Calculated properties

When CsLi2Sb [Fm-3m] is calculated with GGA-PBEsol, the directionally averaged hole effective mass (harmonic mean) is 0.202 m₀.
When Ba2PdRh [R3m, rhombohedral] (+1.5% [1-100] uniaxial strain) is calculated with r²SCAN, the avg. transverse strain εT is -0.476 %.
We ran WC+SOC on Te2Ti [Fd-3m, cubic] and found that its DOS within ~0.4 eV of EF is 0.599 states/eV per atom.
We ran HSE on Ag3Mg2Sr [P6/mmm, hexagonal] (remark: doubtful: it includes the strain energy of another functional's geometry) and found that its formation energy is -0.20 eV atom⁻¹.
When CaH6RuSr [F-43m, cubic] is calculated with PET-MAD-S 1.6+D3(BJ) (machine-learned potential), the average volume per atom is 11.0 Å³ per atom.
When In2O7Si2 [P2_1/c, monoclinic] is calculated with AM05 (remark: doubtful: it includes the strain energy of another functional's geometry), the formation energy is -2.25 eV atom⁻¹.
We ran r2SCAN+SOC on Al2MoRu3 [Cmmm, orthorhombic] and found that its DOS within ~0.2 eV of EF is 0.322 states/eV per atom.
When AlGa2 [P4/mmm, tetragonal] is calculated with r²SCAN, the average volume per atom is 17.6 Å³ per atom.
When Hf2N4TiZr [Pmmm, orthorhombic] is calculated with SevenNet-l3i5 (machine-learned potential), the average volume per atom is 11.3 Å³ per atom.
When GaH6Y [R-3m, rhombohedral] (under biaxial strain of +2% in the (0001) plane) is calculated with HSE, the frequency of the lowest Γ-point optical mode (negative values denote imaginary frequencies) is -622.9 cm^-1.
We ran HSE on CdCo3O4 [P-4m2] (remark: not the ground state) and found that its formation energy is -1.38 eV atom⁻¹.
When CsRhTe2 [R-3m, rhombohedral] is calculated with PET-OMat-S (machine-learned potential), the average volume per atom is 31.6 Å³ per atom.